DFT results

DFT-r2SCAN run on amorphous Ta62B26N6Nb6 (remark: a learned potential made the glass) finished: harmonic heat capacity (500 K) = 0.192 J/(g K), harmonic heat capacity (600 K) = 0.196 J/(g K)
DFT-r2SCAN run on B6C7Co70P17 metallic glass (remark: a learned potential made the glass) finished: harmonic heat capacity (100 K) = 0.229 J/(g K), harmonic heat capacity (150 K) = 0.326 J/(g K), harmonic heat capacity (200 K) = 0.386 J/(g K), harmonic heat capacity (250 K) = 0.424 J/(g K), harmonic heat capacity (300 K) = 0.448 J/(g K), harmonic heat capacity (400 K) = 0.476 J/(g K)
r²SCAN+rVV10 run on a-Zr0.51Ta0.34Al0.15O2.095 (remark: a learned potential made the glass) finished: harmonic heat capacity (100 K) = 0.153 J/(g K), harmonic heat capacity (150 K) = 0.236 J/(g K), harmonic heat capacity (200 K) = 0.302 J/(g K), harmonic heat capacity (250 K) = 0.353 J/(g K), harmonic heat capacity (300 K) = 0.390 J/(g K), harmonic heat capacity (400 K) = 0.439 J/(g K)
r²SCAN+rVV10 run on a-Ge39Se61 (remark: a learned potential made the glass) finished: harmonic heat capacity (100 K) = 0.222 J/(g K), harmonic heat capacity (150 K) = 0.267 J/(g K), harmonic heat capacity (200 K) = 0.290 J/(g K), harmonic heat capacity (250 K) = 0.302 J/(g K), harmonic heat capacity (300 K) = 0.309 J/(g K), harmonic heat capacity (400 K) = 0.316 J/(g K)
r²SCAN+rVV10 run on amorphous C40H38Si22 at 1.772 g/cm³ (remark: a learned potential made the glass) finished: harmonic heat capacity (500 K) = 1.38 J/(g K), harmonic heat capacity (600 K) = 1.51 J/(g K)
r²SCAN+rVV10 run on a-Sn0.31In0.3Ga0.22W0.17O1.91 (remark: a learned potential made the glass) finished: harmonic heat capacity (100 K) = 0.162 J/(g K), harmonic heat capacity (150 K) = 0.236 J/(g K), harmonic heat capacity (200 K) = 0.293 J/(g K), harmonic heat capacity (250 K) = 0.336 J/(g K), harmonic heat capacity (300 K) = 0.368 J/(g K), harmonic heat capacity (400 K) = 0.409 J/(g K)
r²SCAN+rVV10 run on a-In0.72Ga0.18Zn0.1O1.45 (remark: a learned potential made the glass) finished: harmonic heat capacity (100 K) = 0.176 J/(g K), harmonic heat capacity (150 K) = 0.253 J/(g K), harmonic heat capacity (200 K) = 0.312 J/(g K), harmonic heat capacity (250 K) = 0.355 J/(g K), harmonic heat capacity (300 K) = 0.385 J/(g K), harmonic heat capacity (400 K) = 0.423 J/(g K)
DFT-r2SCAN run on Co74Mo7Zr19 metallic glass (remark: a learned potential made the glass) finished: harmonic heat capacity (100 K) = 0.223 J/(g K), harmonic heat capacity (150 K) = 0.288 J/(g K), harmonic heat capacity (200 K) = 0.319 J/(g K), harmonic heat capacity (250 K) = 0.335 J/(g K), harmonic heat capacity (300 K) = 0.345 J/(g K), harmonic heat capacity (400 K) = 0.355 J/(g K)
r²SCAN+rVV10 run on a-La0.74Al0.15Zr0.06Hf0.05O1.555 (remark: a learned potential made the glass) finished: harmonic heat capacity (100 K) = 0.174 J/(g K), harmonic heat capacity (150 K) = 0.247 J/(g K), harmonic heat capacity (200 K) = 0.297 J/(g K), harmonic heat capacity (250 K) = 0.332 J/(g K), harmonic heat capacity (300 K) = 0.356 J/(g K), harmonic heat capacity (400 K) = 0.386 J/(g K)
r²SCAN+rVV10 run on a-Al0.43Na0.29Si0.28O1.35 (remark: a learned potential made the glass) finished: harmonic heat capacity (100 K) = 0.322 J/(g K), harmonic heat capacity (150 K) = 0.487 J/(g K), harmonic heat capacity (200 K) = 0.620 J/(g K), harmonic heat capacity (250 K) = 0.727 J/(g K), harmonic heat capacity (300 K) = 0.814 J/(g K), harmonic heat capacity (400 K) = 0.940 J/(g K)
r²SCAN+rVV10 run on amorphous Si48Al32Y20 oxide (remark: a learned potential made the glass) finished: harmonic heat capacity (100 K) = 0.235 J/(g K), harmonic heat capacity (150 K) = 0.369 J/(g K), harmonic heat capacity (200 K) = 0.481 J/(g K), harmonic heat capacity (250 K) = 0.573 J/(g K), harmonic heat capacity (300 K) = 0.647 J/(g K), harmonic heat capacity (400 K) = 0.755 J/(g K)
r²SCAN+rVV10 run on a-B0.5Si0.36Al0.08Ca0.06O1.65 (remark: a learned potential made the glass) finished: harmonic heat capacity (100 K) = 0.301 J/(g K), harmonic heat capacity (150 K) = 0.453 J/(g K), harmonic heat capacity (200 K) = 0.584 J/(g K), harmonic heat capacity (250 K) = 0.699 J/(g K), harmonic heat capacity (300 K) = 0.797 J/(g K), harmonic heat capacity (400 K) = 0.954 J/(g K)
r²SCAN+rVV10 run on amorphous Zr70Al30 oxide (remark: a learned potential made the glass) finished: harmonic heat capacity (100 K) = 0.178 J/(g K), harmonic heat capacity (150 K) = 0.293 J/(g K), harmonic heat capacity (200 K) = 0.386 J/(g K), harmonic heat capacity (250 K) = 0.456 J/(g K), harmonic heat capacity (300 K) = 0.509 J/(g K), harmonic heat capacity (400 K) = 0.576 J/(g K)
r²SCAN+rVV10 run on amorphous carbon-hydrogen (60 at.% C and 40 at.% H, density 1.737 g/cm³) (remark: a learned potential made the glass) finished: harmonic heat capacity (100 K) = 0.255 J/(g K), harmonic heat capacity (150 K) = 0.441 J/(g K), harmonic heat capacity (200 K) = 0.630 J/(g K), harmonic heat capacity (250 K) = 0.823 J/(g K), harmonic heat capacity (300 K) = 1.02 J/(g K), harmonic heat capacity (400 K) = 1.38 J/(g K)
r²SCAN+rVV10 run on amorphous Hf65Sc35 oxide (remark: a learned potential made the glass) finished: harmonic heat capacity (100 K) = 0.133 J/(g K), harmonic heat capacity (150 K) = 0.204 J/(g K), harmonic heat capacity (200 K) = 0.260 J/(g K), harmonic heat capacity (250 K) = 0.302 J/(g K), harmonic heat capacity (300 K) = 0.332 J/(g K), harmonic heat capacity (400 K) = 0.370 J/(g K)
r²SCAN+rVV10 run on a-Ge37In20Se43 (remark: a learned potential made the glass) finished: harmonic heat capacity (100 K) = 0.215 J/(g K), harmonic heat capacity (150 K) = 0.253 J/(g K), harmonic heat capacity (200 K) = 0.270 J/(g K), harmonic heat capacity (250 K) = 0.280 J/(g K), harmonic heat capacity (300 K) = 0.285 J/(g K), harmonic heat capacity (400 K) = 0.290 J/(g K)
DFT-r2SCAN run on a-B15Ni25P25W35 (remark: a learned potential made the glass) finished: harmonic heat capacity (100 K) = 0.134 J/(g K), harmonic heat capacity (150 K) = 0.181 J/(g K), harmonic heat capacity (200 K) = 0.210 J/(g K), harmonic heat capacity (250 K) = 0.229 J/(g K), harmonic heat capacity (300 K) = 0.242 J/(g K), harmonic heat capacity (400 K) = 0.257 J/(g K)
r²SCAN+rVV10 run on a-AlSiOxNy (Al:Si = 76:24, O:N = 52:48) (remark: a learned potential made the glass) finished: harmonic heat capacity (500 K) = 0.997 J/(g K), harmonic heat capacity (600 K) = 1.06 J/(g K)
r²SCAN+rVV10 run on a-Ge29Sb7Te64 (remark: a learned potential made the glass) finished: harmonic heat capacity (100 K) = 0.180 J/(g K), harmonic heat capacity (150 K) = 0.201 J/(g K), harmonic heat capacity (200 K) = 0.211 J/(g K), harmonic heat capacity (250 K) = 0.215 J/(g K), harmonic heat capacity (300 K) = 0.218 J/(g K), harmonic heat capacity (400 K) = 0.221 J/(g K)
DFT-r2SCAN run on Si35W65 metallic glass (remark: a learned potential made the glass) finished: harmonic heat capacity (100 K) = 0.109 J/(g K), harmonic heat capacity (150 K) = 0.140 J/(g K), harmonic heat capacity (200 K) = 0.157 J/(g K), harmonic heat capacity (250 K) = 0.168 J/(g K), harmonic heat capacity (300 K) = 0.175 J/(g K), harmonic heat capacity (400 K) = 0.182 J/(g K)
r²SCAN+rVV10 run on a-Si0.71P0.18Ge0.11O2.09 (remark: a learned potential made the glass) finished: harmonic heat capacity (500 K) = 0.905 J/(g K), harmonic heat capacity (600 K) = 0.964 J/(g K)
r²SCAN+rVV10 run on amorphous Ge22Se66S7Te5 (remark: a learned potential made the glass) finished: harmonic heat capacity (100 K) = 0.218 J/(g K), harmonic heat capacity (150 K) = 0.262 J/(g K), harmonic heat capacity (200 K) = 0.285 J/(g K), harmonic heat capacity (250 K) = 0.298 J/(g K), harmonic heat capacity (300 K) = 0.306 J/(g K), harmonic heat capacity (400 K) = 0.314 J/(g K)
r²SCAN+rVV10 run on a-Ge19Sb17Se64 (remark: a learned potential made the glass) finished: harmonic heat capacity (500 K) = 0.288 J/(g K), harmonic heat capacity (600 K) = 0.290 J/(g K)
r²SCAN+rVV10 run on amorphous Si73Mg27 oxynitride with 73% N (remark: a learned potential made the glass) finished: harmonic heat capacity (100 K) = 0.207 J/(g K), harmonic heat capacity (150 K) = 0.369 J/(g K), harmonic heat capacity (200 K) = 0.514 J/(g K), harmonic heat capacity (250 K) = 0.638 J/(g K), harmonic heat capacity (300 K) = 0.740 J/(g K), harmonic heat capacity (400 K) = 0.890 J/(g K)
r²SCAN+rVV10 run on a-AlHfSiOxNy (Al:Hf:Si = 56:33:11, O:N = 50:50) (remark: a learned potential made the glass) finished: harmonic heat capacity (500 K) = 0.512 J/(g K), harmonic heat capacity (600 K) = 0.538 J/(g K)
r²SCAN+rVV10 run on a-B–C–H (40 at.% B, 55 at.% C and 5 at.% H, density 2.944 g/cm³) (remark: a learned potential made the glass; the glass is under strong stress) finished: harmonic heat capacity (500 K) = 1.43 J/(g K), harmonic heat capacity (600 K) = 1.62 J/(g K)
r²SCAN+rVV10 run on a-Ta0.37La0.36Hf0.27O2.005 (remark: a learned potential made the glass) finished: harmonic heat capacity (500 K) = 0.342 J/(g K), harmonic heat capacity (600 K) = 0.352 J/(g K)
r²SCAN+rVV10 run on a-Si-N (30 at.% N, balance Si, density 2.607 g/cm³) (remark: a learned potential made the glass) finished: harmonic heat capacity (100 K) = 0.235 J/(g K), harmonic heat capacity (150 K) = 0.399 J/(g K), harmonic heat capacity (200 K) = 0.533 J/(g K), harmonic heat capacity (250 K) = 0.636 J/(g K), harmonic heat capacity (300 K) = 0.715 J/(g K), harmonic heat capacity (400 K) = 0.823 J/(g K)
DFT-r2SCAN run on amorphous Mo68Ni18P14 (remark: a learned potential made the glass) finished: harmonic heat capacity (500 K) = 0.302 J/(g K), harmonic heat capacity (600 K) = 0.305 J/(g K)
r²SCAN+rVV10 run on a-HfSiOxNy (Hf:Si = 62:38, O:N = 89:11) (remark: a learned potential made the glass) finished: harmonic heat capacity (500 K) = 0.406 J/(g K), harmonic heat capacity (600 K) = 0.424 J/(g K)
DFT-r2SCAN run on Mo51W49 metallic glass (remark: a learned potential made the glass; some cells are partly ordered) finished: harmonic heat capacity (500 K) = 0.176 J/(g K), harmonic heat capacity (600 K) = 0.177 J/(g K)
r²SCAN+rVV10 run on amorphous Ti52La48 oxide (remark: a learned potential made the glass) finished: harmonic heat capacity (500 K) = 0.518 J/(g K), harmonic heat capacity (600 K) = 0.533 J/(g K)